Relaxed structures from a DFT study of Mn at the Σ9 (221)[1-10] symmetric tilt grain boundary in bcc Mo

They can include metastable forms and reference structures, such as a clean host or a free molecule. Learned potentials proposed many of the starting structures, and made any amorphous part.

A periodic cell (1 Mn and 143 Mo atoms, net moment 2.1 μB), relaxed in r2SCAN with the first 21 atoms held:
144
Lattice="6.6838 6.6838 0 -6.6838 6.6838 0 0 0 25.7116" pbc="T T T"
Mo -2.228 5.874 0.525
Mo 2.228 5.874 0.525
Mo 0 12.558 0.525
Mo 0 4.36 0.55
Mo -2.228 11.044 0.55
Mo 2.228 11.044 0.55
Mo -2.228 2.847 0.97
Mo 2.228 2.847 0.97
Mo 0 9.531 0.97
Mo 0 1.44 1.784
Mo -2.228 8.124 1.784
Mo 2.228 8.124 1.784
Mo -2.228 5.255 23.908
Mo 2.228 5.255 23.908
Mo 0 11.939 23.908
Mo -4.456 6.87 24.622
Mo 0 6.87 24.622
Mo 4.456 6.87 24.622
Mo 0 1.664 24.924
Mo -2.228 8.348 24.924
Mo 2.228 8.348 24.924
Mo -4.455 6.615 2.285
Mo 0.001 6.615 2.284
Mo 4.456 6.614 2.284
Mo -2.228 5.052 2.844
Mo 2.228 5.051 2.843
Mo 0 11.735 2.844
Mo 0 3.602 3.255
Mo -2.227 10.286 3.255
Mo 2.228 10.286 3.255
Mo -4.456 8.805 3.813
Mo 0.001 8.806 3.814
Mo 4.456 8.806 3.814
Mo -0.001 0.653 4.376
Mo -2.227 7.337 4.376
Mo 2.228 7.338 4.377
Mo -4.456 5.835 4.888
Mo 0.001 5.836 4.886
Mo 4.455 5.836 4.887
Mo -2.229 4.344 5.4
Mo 2.228 4.345 5.4
Mo 0 11.027 5.401
Mo 0 2.862 5.931
Mo -2.227 9.546 5.931
Mo 2.229 9.543 5.937
Mo -4.456 8.064 6.452
Mo 0 8.063 6.455
Mo 4.455 8.063 6.455
Mo -2.225 6.572 6.988
Mo 2.228 6.573 6.992
Mo -0.002 13.256 6.987
Mo -4.455 5.091 7.514
Mo 0.001 5.09 7.512
Mo 4.457 5.09 7.512
Mo -2.23 3.597 8.034
Mo 2.228 3.6 8.032
Mo 0.003 10.28 8.034
Mo -0.003 2.124 8.548
Mo -2.224 8.808 8.548
Mo 2.228 8.807 8.56
Mo -4.455 7.307 9.089
Mo 0.008 7.311 9.101
Mo 4.449 7.311 9.1
Mo -2.22 5.83 9.607
Mo 2.228 5.836 9.609
Mo -0.007 12.514 9.607
Mo 0.002 4.356 10.173
Mo -2.229 11.04 10.173
Mo 2.228 11.034 10.175
Mo -2.239 2.863 10.67
Mo 2.228 2.869 10.653
Mo 0.011 9.546 10.67
Mo 0.002 1.446 11.059
Mo -2.227 8.129 11.059
Mo 2.23 8.107 11.127
Mo -4.456 6.513 11.758
Mo 0.043 6.525 11.799
Mo 4.414 6.526 11.798
Mo -2.215 5.043 12.081
Mo 2.229 5.058 12.09
Mo -0.011 11.727 12.08
Mo -0.002 0.794 13.382
Mo -2.231 2.297 13.406
Mo 2.228 2.32 13.405
Mo -2.227 7.478 13.382
Mn 2.229 7.451 13.393
Mo 0.002 8.981 13.406
Mo -0.005 3.825 13.789
Mo 2.227 10.441 13.784
Mo -2.226 10.508 13.789
Mo -2.234 5.221 14.644
Mo 2.226 5.253 14.626
Mo 0.002 11.905 14.643
Mo -4.456 6.739 15.122
Mo 0.031 6.753 15.092
Mo 4.423 6.753 15.092
Mo 2.226 8.299 15.643
Mo 0.001 1.624 15.69
Mo -2.232 8.308 15.69
Mo -2.235 3.063 16.093
Mo 2.227 3.074 16.096
Mo 0.005 9.748 16.093
Mo -4.457 4.55 16.647
Mo -0.001 4.558 16.644
Mo 4.455 4.558 16.644
Mo -2.223 6.026 17.209
Mo 2.226 6.03 17.206
Mo -0.008 12.71 17.209
Mo -4.457 7.525 17.722
Mo 0.004 7.529 17.715
Mo 4.449 7.528 17.715
Mo -0.002 2.339 18.236
Mo -2.229 9.023 18.236
Mo 2.226 9.019 18.235
Mo -2.23 3.82 18.764
Mo 2.227 3.823 18.761
Mo 0 10.505 18.764
Mo -4.457 5.305 19.285
Mo -0.002 5.306 19.287
Mo 4.454 5.306 19.287
Mo -0.004 0.114 19.823
Mo -2.226 6.798 19.823
Mo 2.227 6.797 19.822
Mo -4.456 8.28 20.348
Mo -0.001 8.28 20.346
Mo 4.457 8.28 20.346
Mo 0 3.092 20.863
Mo -2.23 9.776 20.863
Mo 2.227 9.774 20.862
Mo -2.229 4.567 21.383
Mo 2.227 4.568 21.382
Mo 0 11.251 21.383
Mo -4.457 6.066 21.929
Mo 0 6.066 21.93
Mo 4.455 6.066 21.93
Mo -0.001 0.86 22.443
Mo -2.229 7.544 22.443
Mo 2.227 7.545 22.441
Mo -2.228 2.341 23.005
Mo 2.227 2.34 23.007
Mo -0.001 9.025 23.005
Mo -0.002 3.827 23.491
Mo -2.229 10.511 23.491
Mo 2.227 10.511 23.491

A periodic cell (1 Mn and 144 Mo atoms, net moment 1.6 μB), relaxed in r2SCAN with the first 21 atoms held:
145
Lattice="6.6838 6.6838 0 -6.6838 6.6838 0 0 0 25.7116" pbc="T T T"
Mo -2.228 5.874 0.525
Mo 2.228 5.874 0.525
Mo 0 12.558 0.525
Mo 0 4.36 0.55
Mo -2.228 11.044 0.55
Mo 2.228 11.044 0.55
Mo -2.228 2.847 0.97
Mo 2.228 2.847 0.97
Mo 0 9.531 0.97
Mo 0 1.44 1.784
Mo -2.228 8.124 1.784
Mo 2.228 8.124 1.784
Mo -2.228 5.255 23.908
Mo 2.228 5.255 23.908
Mo 0 11.939 23.908
Mo -4.456 6.87 24.622
Mo 0 6.87 24.622
Mo 4.456 6.87 24.622
Mo 0 1.664 24.924
Mo -2.228 8.348 24.924
Mo 2.228 8.348 24.924
Mo -4.455 6.606 2.263
Mo 0.001 6.606 2.263
Mo 4.456 6.606 2.26
Mo -2.227 5.037 2.828
Mo 2.229 5.038 2.828
Mo 0 11.722 2.828
Mo -0.002 3.592 3.239
Mo -2.227 10.276 3.233
Mo 2.231 10.276 3.239
Mo -4.458 8.79 3.791
Mo 0.004 8.791 3.79
Mo 4.457 8.791 3.786
Mo 0.001 0.634 4.349
Mo -2.228 7.318 4.348
Mo 2.228 7.319 4.349
Mo -4.456 5.812 4.856
Mo 0.001 5.814 4.855
Mo 4.457 5.817 4.854
Mo -2.228 4.323 5.373
Mo 2.224 4.319 5.363
Mo 0.004 11.002 5.363
Mo -0.009 2.836 5.898
Mo -2.228 9.518 5.885
Mo 2.239 9.519 5.899
Mo -4.462 8.03 6.414
Mo 0.007 8.03 6.415
Mo 4.456 8.038 6.416
Mo -2.227 6.532 6.945
Mo 2.227 6.543 6.948
Mo 0.002 13.227 6.949
Mo 4.458 5.071 7.44
Mo -4.459 5.05 7.476
Mo 0.007 5.049 7.477
Mo -2.227 3.57 8.005
Mo 2.213 3.557 7.97
Mo 0.017 10.241 7.97
Mo -0.011 2.078 8.509
Mo -2.227 8.754 8.454
Mo 2.241 8.762 8.508
Mo -4.462 7.257 9.045
Mo 0.009 7.256 9.045
Mo 4.457 7.285 9.05
Mo -2.227 5.756 9.557
Mo 2.224 5.795 9.576
Mo 0.006 12.479 9.575
Mo -2.227 11.01 9.932
Mo 0.014 4.311 10.154
Mo 2.216 10.994 10.153
Mo -2.228 2.818 10.622
Mo 2.204 2.801 10.565
Mo 0.025 9.485 10.565
Mo -2.227 7.969 10.941
Mo 0.013 1.406 11.042
Mo 2.219 8.091 11.043
Mo 4.458 6.458 11.748
Mo -4.447 6.451 11.79
Mo -0.006 6.45 11.791
Mo -2.226 5 12.07
Mo 2.277 4.972 12.081
Mn -2.226 10.102 12.104
Mo -0.046 11.655 12.08
Mo -0.024 0.802 13.382
Mo -2.227 2.328 13.413
Mo 2.194 2.335 13.447
Mo 2.256 7.486 13.382
Mo -2.227 7.608 13.37
Mo 0.037 9.019 13.447
Mo -0.005 3.849 13.863
Mo 2.232 10.532 13.862
Mo -2.228 10.633 14.277
Mo -2.227 5.291 14.631
Mo 2.182 5.292 14.704
Mo 0.044 11.977 14.703
Mo -4.444 6.797 15.148
Mo -0.01 6.8 15.148
Mo 4.456 6.804 15.181
Mo -0.006 1.657 15.708
Mo -2.228 8.324 15.745
Mo 2.234 8.34 15.709
Mo -2.228 3.115 16.121
Mo 2.196 3.099 16.169
Mo 0.033 9.783 16.169
Mo -4.44 4.584 16.691
Mo -0.016 4.584 16.692
Mo 4.456 4.605 16.778
Mo -2.228 6.051 17.243
Mo 2.215 6.066 17.265
Mo 0.011 12.749 17.265
Mo -4.457 7.557 17.763
Mo 0 7.556 17.763
Mo 4.456 7.573 17.772
Mo -0.012 2.363 18.275
Mo -2.229 9.044 18.294
Mo 2.238 9.048 18.276
Mo 2.217 3.845 18.813
Mo -2.228 3.852 18.802
Mo 0.012 10.528 18.814
Mo -4.455 5.327 19.322
Mo -0.004 5.326 19.323
Mo 4.455 5.334 19.333
Mo 0.002 0.137 19.86
Mo -2.228 6.818 19.857
Mo 2.225 6.821 19.86
Mo -4.458 8.299 20.379
Mo 0.003 8.299 20.379
Mo 4.456 8.301 20.383
Mo -0.004 3.108 20.892
Mo -2.229 9.792 20.895
Mo 2.232 9.792 20.892
Mo -2.229 4.582 21.405
Mo 2.227 4.582 21.409
Mo 0 11.266 21.409
Mo -4.455 6.079 21.954
Mo -0.002 6.08 21.953
Mo 4.455 6.082 21.956
Mo 0 0.872 22.462
Mo -2.229 7.555 22.46
Mo 2.226 7.556 22.462
Mo -2.227 2.352 23.03
Mo 2.227 2.351 23.026
Mo 0 9.035 23.025
Mo -0.001 3.833 23.506
Mo -2.228 10.514 23.508
Mo 2.227 10.516 23.507

A periodic cell (1 Mn and 144 Mo atoms, net moment 1.6 μB), relaxed in r2SCAN with the first 21 atoms held:
145
Lattice="6.6838 6.6838 0 -6.6838 6.6838 0 0 0 25.7116" pbc="T T T"
Mo -2.228 5.874 0.525
Mo 2.228 5.874 0.525
Mo 0 12.558 0.525
Mo 0 4.36 0.55
Mo -2.228 11.044 0.55
Mo 2.228 11.044 0.55
Mo -2.228 2.847 0.97
Mo 2.228 2.847 0.97
Mo 0 9.531 0.97
Mo 0 1.44 1.784
Mo -2.228 8.124 1.784
Mo 2.228 8.124 1.784
Mo -2.228 5.255 23.908
Mo 2.228 5.255 23.908
Mo 0 11.939 23.908
Mo -4.456 6.87 24.622
Mo 0 6.87 24.622
Mo 4.456 6.87 24.622
Mo 0 1.664 24.924
Mo -2.228 8.348 24.924
Mo 2.228 8.348 24.924
Mo -4.457 6.627 2.266
Mo 0 6.629 2.265
Mo 4.456 6.627 2.267
Mo -2.228 5.067 2.831
Mo 2.227 5.067 2.831
Mo -0.001 11.75 2.831
Mo 0 3.621 3.232
Mo -2.227 10.305 3.234
Mo 2.227 10.305 3.234
Mo -4.454 8.83 3.788
Mo 0 8.831 3.785
Mo 4.454 8.831 3.788
Mo -0.001 0.682 4.348
Mo -2.231 7.366 4.347
Mo 2.23 7.366 4.347
Mo -4.457 5.865 4.852
Mo -0.001 5.869 4.851
Mo 4.456 5.865 4.853
Mo -2.231 4.379 5.365
Mo 2.23 4.378 5.364
Mo -0.001 11.067 5.371
Mo 0 2.897 5.889
Mo -2.222 9.585 5.895
Mo 2.221 9.585 5.895
Mo -4.456 8.103 6.415
Mo -0.001 8.107 6.408
Mo 4.453 8.103 6.415
Mo -2.233 6.621 6.94
Mo 2.233 6.621 6.941
Mo -0.001 13.298 6.943
Mo -4.453 5.134 7.47
Mo 0.001 5.145 7.452
Mo 4.453 5.133 7.47
Mo -2.237 3.647 7.971
Mo 2.235 3.648 7.971
Mo -0.001 10.342 7.991
Mo -0.001 2.173 8.492
Mo -2.218 8.859 8.507
Mo 2.216 8.86 8.508
Mo -4.466 7.371 9.036
Mo -0.001 7.39 9.02
Mo 4.465 7.371 9.036
Mo -2.24 5.899 9.544
Mo 2.238 5.9 9.545
Mo -0.001 12.556 9.555
Mo -0.001 4.435 9.984
Mo -2.218 11.094 10.107
Mo 2.216 11.093 10.107
Mo -2.263 2.93 10.598
Mo 2.26 2.93 10.597
Mo -0.002 9.625 10.64
Mo 0 1.479 11.033
Mo -2.246 8.2 11.052
Mo 2.247 8.199 11.053
Mo 0 6.659 11.642
Mo -4.488 6.603 11.694
Mo 4.485 6.606 11.693
Mo -2.277 5.146 12.035
Mo 2.277 5.144 12.035
Mo -0.001 11.802 12.072
Mo -0.002 3.838 12.467
Mo -0.001 0.865 13.438
Mo -2.246 2.285 13.372
Mo 2.246 2.286 13.373
Mo -2.199 7.43 13.38
Mo 2.197 7.428 13.381
Mo 0.001 8.984 13.41
Mo -2.23 10.464 13.836
Mo 2.229 10.466 13.837
Mn 0.002 3.561 14.654
Mo -2.193 5.126 14.678
Mo 2.192 5.126 14.679
Mo 0 11.867 14.653
Mo -0.001 6.636 15.125
Mo -4.438 6.686 15.116
Mo 4.438 6.684 15.117
Mo -2.218 8.248 15.702
Mo 2.217 8.248 15.701
Mo -0.001 1.474 15.831
Mo -0.001 9.692 16.117
Mo -2.261 2.99 16.189
Mo 2.261 2.989 16.19
Mo -4.453 4.497 16.664
Mo 4.453 4.496 16.664
Mo 0 4.51 16.84
Mo -2.235 5.973 17.24
Mo 2.232 5.974 17.24
Mo -0.001 12.63 17.249
Mo -4.439 7.463 17.765
Mo -0.001 7.489 17.753
Mo 4.438 7.463 17.766
Mo -0.001 2.277 18.326
Mo -2.214 8.967 18.27
Mo 2.212 8.967 18.27
Mo -2.248 3.771 18.82
Mo 2.248 3.771 18.82
Mo 0 10.464 18.788
Mo -4.457 5.258 19.318
Mo -0.001 5.276 19.346
Mo 4.455 5.258 19.318
Mo 0 0.069 19.861
Mo -2.227 6.761 19.859
Mo 2.226 6.761 19.859
Mo -4.448 8.244 20.379
Mo 0.001 8.248 20.376
Mo 4.448 8.244 20.378
Mo -0.001 3.062 20.9
Mo -2.22 9.744 20.891
Mo 2.22 9.744 20.891
Mo -2.231 4.539 21.411
Mo 2.231 4.54 21.411
Mo -0.001 11.222 21.405
Mo -4.456 6.045 21.951
Mo -0.001 6.048 21.954
Mo 4.455 6.046 21.951
Mo 0 0.842 22.458
Mo -2.228 7.527 22.458
Mo 2.227 7.528 22.457
Mo -2.23 2.33 23.027
Mo 2.228 2.33 23.025
Mo -0.001 9.015 23.032
Mo -0.001 3.816 23.511
Mo -2.228 10.502 23.507
Mo 2.225 10.502 23.507

A periodic cell (1 Mn and 143 Mo atoms, net moment 2.5 μB), relaxed in r2SCAN with the first 21 atoms held:
144
Lattice="6.6838 6.6838 0 -6.6838 6.6838 0 0 0 25.7116" pbc="T T T"
Mo -2.228 5.874 0.525
Mo 2.228 5.874 0.525
Mo 0 12.558 0.525
Mo 0 4.36 0.55
Mo -2.228 11.044 0.55
Mo 2.228 11.044 0.55
Mo -2.228 2.847 0.97
Mo 2.228 2.847 0.97
Mo 0 9.531 0.97
Mo 0 1.44 1.784
Mo -2.228 8.124 1.784
Mo 2.228 8.124 1.784
Mo -2.228 5.255 23.908
Mo 2.228 5.255 23.908
Mo 0 11.939 23.908
Mo -4.456 6.87 24.622
Mo 0 6.87 24.622
Mo 4.456 6.87 24.622
Mo 0 1.664 24.924
Mo -2.228 8.348 24.924
Mo 2.228 8.348 24.924
Mo -4.455 6.612 2.28
Mo 0 6.612 2.282
Mo 4.455 6.612 2.28
Mo -2.228 5.048 2.842
Mo 2.228 5.049 2.843
Mo 0 11.733 2.843
Mo 0.001 3.6 3.254
Mo -2.226 10.284 3.253
Mo 2.227 10.283 3.253
Mo -4.456 8.803 3.811
Mo 0 8.802 3.812
Mo 4.456 8.802 3.811
Mo 0 0.649 4.37
Mo -2.229 7.333 4.373
Mo 2.228 7.333 4.373
Mo -4.456 5.831 4.886
Mo 0 5.83 4.883
Mo 4.457 5.831 4.886
Mo -2.23 4.338 5.396
Mo 2.229 4.338 5.397
Mo 0 11.021 5.399
Mo 0 2.855 5.93
Mo -2.228 9.539 5.929
Mo 2.228 9.539 5.928
Mo -4.458 8.056 6.451
Mo 0 8.056 6.452
Mo 4.457 8.057 6.451
Mo -2.23 6.563 6.987
Mo 2.23 6.563 6.987
Mo 0 13.246 6.987
Mo -4.459 5.081 7.511
Mo 0.001 5.08 7.505
Mo 4.462 5.081 7.512
Mo -2.236 3.59 8.033
Mo 2.236 3.589 8.032
Mo 0 10.273 8.031
Mo 0 2.115 8.543
Mo -2.231 8.796 8.542
Mo 2.231 8.796 8.543
Mo -4.459 7.293 9.096
Mo 0.001 7.287 9.082
Mo 4.459 7.293 9.096
Mo -2.235 5.816 9.599
Mo 2.235 5.816 9.599
Mo 0 12.508 9.606
Mo 0 4.337 10.168
Mo -2.195 11.031 10.197
Mo 2.195 11.031 10.198
Mo 0 9.524 10.64
Mo -2.234 2.858 10.651
Mo 2.234 2.858 10.652
Mo 0.001 1.439 11.047
Mo -2.227 8.114 11.055
Mo 2.23 8.116 11.055
Mo -4.457 6.488 11.798
Mo 0.001 6.492 11.763
Mo 4.458 6.489 11.796
Mo -2.233 5.026 12.08
Mo 2.235 5.026 12.08
Mn -0.001 11.623 12.075
Mo 0 0.771 13.341
Mo -2.227 2.315 13.405
Mo 2.225 2.315 13.405
Mo -2.22 7.476 13.38
Mo 2.219 7.476 13.38
Mo -0.001 9.008 13.374
Mo -0.002 3.818 13.802
Mo -2.224 10.508 13.767
Mo 2.221 10.508 13.766
Mo -2.23 5.227 14.643
Mo 2.228 5.227 14.643
Mo -0.001 11.916 14.589
Mo -4.453 6.738 15.117
Mo 4.452 6.738 15.117
Mo -0.001 6.753 15.125
Mo -0.001 1.619 15.661
Mo -2.228 8.314 15.687
Mo 2.225 8.315 15.686
Mo -2.23 3.069 16.092
Mo 2.228 3.069 16.092
Mo -0.001 9.771 16.084
Mo -4.463 4.557 16.645
Mo 4.461 4.557 16.645
Mo -0.001 4.55 16.652
Mo -2.229 6.026 17.216
Mo 2.225 6.026 17.215
Mo -0.002 12.718 17.206
Mo -4.459 7.528 17.72
Mo -0.001 7.53 17.724
Mo 4.457 7.529 17.72
Mo -0.002 2.337 18.235
Mo -2.228 9.023 18.238
Mo 2.225 9.023 18.238
Mo -2.23 3.821 18.767
Mo 2.228 3.821 18.767
Mo -0.001 10.508 18.764
Mo -4.459 5.307 19.288
Mo -0.002 5.305 19.29
Mo 4.455 5.307 19.288
Mo -0.001 0.112 19.824
Mo -2.229 6.799 19.826
Mo 2.228 6.798 19.826
Mo -4.456 8.281 20.349
Mo 0 8.281 20.349
Mo 4.455 8.281 20.348
Mo -0.001 3.09 20.863
Mo -2.228 9.776 20.864
Mo 2.226 9.775 20.864
Mo -2.229 4.567 21.384
Mo 2.227 4.567 21.384
Mo -0.001 11.252 21.384
Mo -4.457 6.067 21.931
Mo -0.001 6.066 21.93
Mo 4.455 6.067 21.931
Mo -0.001 0.861 22.444
Mo -2.229 7.544 22.444
Mo 2.227 7.545 22.444
Mo -2.229 2.341 23.005
Mo 2.228 2.341 23.006
Mo -0.001 9.024 23.006
Mo -0.001 3.827 23.492
Mo -2.229 10.51 23.491
Mo 2.227 10.511 23.492

A periodic cell (1 Mn and 143 Mo atoms, net moment 2.9 μB), relaxed in r2SCAN with the first 21 atoms held:
144
Lattice="6.6838 6.6838 0 -6.6838 6.6838 0 0 0 25.7116" pbc="T T T"
Mo -2.228 5.874 0.525
Mo 2.228 5.874 0.525
Mo 0 12.558 0.525
Mo 0 4.36 0.55
Mo -2.228 11.044 0.55
Mo 2.228 11.044 0.55
Mo -2.228 2.847 0.97
Mo 2.228 2.847 0.97
Mo 0 9.531 0.97
Mo 0 1.44 1.784
Mo -2.228 8.124 1.784
Mo 2.228 8.124 1.784
Mo -2.228 5.255 23.908
Mo 2.228 5.255 23.908
Mo 0 11.939 23.908
Mo -4.456 6.87 24.622
Mo 0 6.87 24.622
Mo 4.456 6.87 24.622
Mo 0 1.664 24.924
Mo -2.228 8.348 24.924
Mo 2.228 8.348 24.924
Mo -4.455 6.602 2.28
Mo 0.001 6.602 2.278
Mo 4.456 6.601 2.279
Mo -2.229 5.033 2.841
Mo 2.228 5.031 2.839
Mo 0.001 11.717 2.841
Mo -0.001 3.585 3.257
Mo -2.227 10.269 3.257
Mo 2.228 10.269 3.254
Mo -4.455 8.779 3.812
Mo 0 8.781 3.815
Mo 4.458 8.781 3.815
Mo -0.001 0.623 4.371
Mo -2.228 7.307 4.371
Mo 2.227 7.308 4.371
Mo -4.456 5.803 4.89
Mo -0.001 5.801 4.883
Mo 4.457 5.801 4.883
Mo -2.232 4.308 5.396
Mo 2.228 4.308 5.397
Mo 0.002 10.992 5.396
Mo 0.003 2.82 5.931
Mo -2.23 9.504 5.931
Mo 2.229 9.505 5.926
Mo -4.457 8.015 6.449
Mo -0.003 8.017 6.446
Mo 4.458 8.017 6.447
Mo -2.221 6.52 6.994
Mo 2.228 6.52 6.981
Mo -0.006 13.204 6.994
Mo -4.455 5.041 7.515
Mo -0.009 5.036 7.506
Mo 4.467 5.035 7.506
Mo -2.229 3.535 8.039
Mo 2.228 3.539 8.03
Mo 0.002 10.219 8.038
Mo -0.009 2.064 8.538
Mo -2.219 8.748 8.538
Mo 2.229 8.758 8.495
Mo -4.455 7.236 9.096
Mo 0.025 7.238 9.117
Mo 4.431 7.239 9.117
Mo 2.228 5.74 9.573
Mo -2.227 5.77 9.613
Mo -0.001 12.454 9.613
Mo -0.019 4.275 10.184
Mo 2.229 10.941 10.176
Mo -2.206 10.959 10.185
Mo 2.228 2.785 10.619
Mo -2.254 2.785 10.668
Mo 0.025 9.469 10.669
Mn 2.227 7.942 10.88
Mo -0.012 1.387 11.035
Mo -2.215 8.071 11.035
Mo -4.454 6.454 11.806
Mo 0.034 6.414 11.902
Mo 4.425 6.415 11.9
Mo 2.229 4.956 12.029
Mo -2.235 4.978 12.082
Mo 0.012 11.663 12.082
Mo 2.231 7.689 13.241
Mo 0.001 0.843 13.367
Mo 2.229 2.362 13.415
Mo -2.223 7.527 13.367
Mo -2.204 2.398 13.451
Mo -0.022 9.082 13.451
Mo 0 3.884 13.827
Mo -2.228 10.567 13.826
Mo 2.228 10.598 13.809
Mo -2.224 5.309 14.643
Mo 2.228 5.367 14.553
Mo -0.006 11.993 14.644
Mo -4.455 6.796 15.138
Mo 0.011 6.806 15.117
Mo 4.447 6.806 15.117
Mo 2.228 8.346 15.641
Mo 0.007 1.675 15.689
Mo -2.235 8.359 15.688
Mo -2.228 3.126 16.099
Mo 2.228 3.14 16.082
Mo 0.001 9.81 16.099
Mo 0.013 4.611 16.648
Mo 4.442 4.611 16.648
Mo -4.456 4.599 16.664
Mo -2.225 6.075 17.221
Mo 2.227 6.078 17.194
Mo -0.004 12.759 17.221
Mo -4.456 7.573 17.729
Mo 0.004 7.576 17.719
Mo 4.451 7.576 17.719
Mo 0.001 2.381 18.24
Mo -2.23 9.065 18.24
Mo 2.227 9.06 18.238
Mo -2.225 3.859 18.77
Mo 2.228 3.861 18.767
Mo -0.004 10.543 18.77
Mo -4.457 5.341 19.294
Mo 0.003 5.342 19.288
Mo 4.451 5.342 19.288
Mo -0.002 0.147 19.827
Mo -2.227 6.83 19.828
Mo 2.227 6.829 19.822
Mo -4.455 8.31 20.352
Mo 0 8.308 20.35
Mo 4.456 8.308 20.351
Mo 0 3.117 20.867
Mo -2.229 9.801 20.867
Mo 2.227 9.799 20.864
Mo -2.228 4.589 21.384
Mo 2.227 4.59 21.383
Mo -0.002 11.273 21.383
Mo -4.457 6.083 21.932
Mo 0 6.084 21.933
Mo 4.454 6.084 21.933
Mo -0.001 0.875 22.446
Mo -2.228 7.559 22.446
Mo 2.227 7.56 22.445
Mo -2.228 2.353 23.005
Mo 2.228 2.352 23.007
Mo 0 9.037 23.006
Mo -0.001 3.834 23.492
Mo -2.229 10.518 23.492
Mo 2.227 10.518 23.491

A periodic cell (1 Mn and 143 Mo atoms, net moment 2.2 μB), relaxed in r2SCAN with the first 21 atoms held:
144
Lattice="6.6838 6.6838 0 -6.6838 6.6838 0 0 0 25.7116" pbc="T T T"
Mo -2.228 5.874 0.525
Mo 2.228 5.874 0.525
Mo 0 12.558 0.525
Mo 0 4.36 0.55
Mo -2.228 11.044 0.55
Mo 2.228 11.044 0.55
Mo -2.228 2.847 0.97
Mo 2.228 2.847 0.97
Mo 0 9.531 0.97
Mo 0 1.44 1.784
Mo -2.228 8.124 1.784
Mo 2.228 8.124 1.784
Mo -2.228 5.255 23.908
Mo 2.228 5.255 23.908
Mo 0 11.939 23.908
Mo -4.456 6.87 24.622
Mo 0 6.87 24.622
Mo 4.456 6.87 24.622
Mo 0 1.664 24.924
Mo -2.228 8.348 24.924
Mo 2.228 8.348 24.924
Mo -4.456 6.615 2.284
Mo 0 6.615 2.284
Mo 4.455 6.615 2.284
Mo -2.228 5.051 2.842
Mo 2.228 5.052 2.843
Mo 0 11.736 2.843
Mo 0 3.602 3.254
Mo -2.227 10.287 3.255
Mo 2.228 10.286 3.255
Mo -4.456 8.807 3.813
Mo 0 8.807 3.812
Mo 4.456 8.806 3.813
Mo -0.001 0.655 4.374
Mo -2.228 7.339 4.374
Mo 2.227 7.338 4.374
Mo -4.456 5.836 4.885
Mo 0 5.836 4.885
Mo 4.456 5.836 4.885
Mo -2.229 4.345 5.399
Mo 2.228 4.344 5.399
Mo 0 11.03 5.4
Mo 0 2.86 5.933
Mo -2.227 9.546 5.93
Mo 2.227 9.547 5.93
Mo -4.456 8.064 6.453
Mo -0.001 8.065 6.453
Mo 4.455 8.064 6.452
Mo -2.228 6.573 6.985
Mo 2.229 6.573 6.985
Mo 0 13.255 6.99
Mo -4.458 5.092 7.514
Mo 0.001 5.088 7.507
Mo 4.46 5.092 7.513
Mo -2.229 3.596 8.029
Mo 2.229 3.596 8.029
Mo 0 10.287 8.037
Mo -2.225 8.81 8.549
Mo 2.225 8.809 8.548
Mo 0 2.122 8.557
Mo -4.46 7.311 9.091
Mo 0 7.311 9.088
Mo 4.461 7.311 9.091
Mo -2.224 5.827 9.596
Mo 2.224 5.827 9.596
Mo 0 12.522 9.623
Mo 0 4.346 10.162
Mo -2.221 11.038 10.172
Mo 2.22 11.038 10.172
Mo -2.225 2.863 10.664
Mo 2.224 2.863 10.664
Mo 0 9.585 10.693
Mo 0.001 1.432 11.113
Mo -2.22 8.131 11.056
Mo 2.222 8.131 11.055
Mo -4.435 6.512 11.75
Mo -0.001 6.524 11.763
Mo 4.435 6.511 11.75
Mo -2.222 5.037 12.072
Mo 2.221 5.038 12.073
Mo 0 11.754 12.18
Mo 0 0.675 13.44
Mo -2.225 2.295 13.406
Mo 2.223 2.294 13.407
Mo -2.227 7.488 13.385
Mo 2.225 7.487 13.384
Mo -0.002 9.018 13.439
Mo -0.002 3.77 13.797
Mo -2.226 10.506 13.752
Mo 2.222 10.506 13.756
Mo -2.229 5.212 14.633
Mo 2.227 5.211 14.633
Mn 0 11.774 14.742
Mo -4.472 6.71 15.089
Mo -0.001 6.714 15.115
Mo 4.47 6.709 15.088
Mo -0.001 1.626 15.693
Mo -2.229 8.291 15.699
Mo 2.227 8.29 15.699
Mo -2.234 3.057 16.095
Mo 2.232 3.057 16.095
Mo -0.001 9.706 16.122
Mo -4.483 4.546 16.62
Mo -0.001 4.544 16.647
Mo 4.482 4.546 16.619
Mo -2.24 6.013 17.206
Mo 2.237 6.013 17.206
Mo -0.002 12.709 17.216
Mo -4.461 7.516 17.719
Mo -0.001 7.507 17.728
Mo 4.459 7.515 17.719
Mo -0.002 2.331 18.236
Mo -2.234 9.009 18.241
Mo 2.231 9.009 18.241
Mo -2.237 3.814 18.759
Mo 2.235 3.815 18.759
Mo -0.001 10.498 18.765
Mo -4.458 5.296 19.288
Mo -0.002 5.297 19.287
Mo 4.454 5.296 19.288
Mo -0.001 0.105 19.826
Mo -2.231 6.789 19.823
Mo 2.229 6.79 19.823
Mo -4.458 8.274 20.346
Mo 0 8.273 20.347
Mo 4.458 8.274 20.346
Mo -0.001 3.085 20.862
Mo -2.229 9.769 20.865
Mo 2.227 9.77 20.864
Mo -2.229 4.561 21.384
Mo 2.227 4.561 21.384
Mo -0.001 11.246 21.382
Mo -4.456 6.063 21.929
Mo -0.001 6.062 21.93
Mo 4.455 6.063 21.929
Mo -0.001 0.858 22.443
Mo -2.229 7.541 22.442
Mo 2.228 7.541 22.442
Mo -2.229 2.339 23.006
Mo 2.227 2.338 23.007
Mo 0 9.022 23.008
Mo -0.001 3.826 23.491
Mo -2.229 10.509 23.491
Mo 2.226 10.509 23.491
